First-principles data

TaB2Se4 (P3m1) by r²SCAN (remark: the magnetic order is undecided) → net spin moment 0.10 μB per atom